When BaEuBe2Si2 (space group P-3m1) is calculated with r2SCAN, the modulus of elasticity in shear is 48.9 GPa and the E-modulus is 115 GPa.
When Li₂CeI₆ (space group P3̄1m, no. 162) is calculated with r2SCAN+rVV10, the atomic volume is 36 Å³ per atom.
When Ti₂In₃ (space group P4/m, no. 83) is calculated with r2SCAN, the bulk modulus B is 97 GPa.
When PrPt₃In₅ (space group Amm2, no. 38) is calculated with r2SCAN (remark: 4f moments left out), the net magnetic moment μ is 0.0 Bohr magnetons per atom.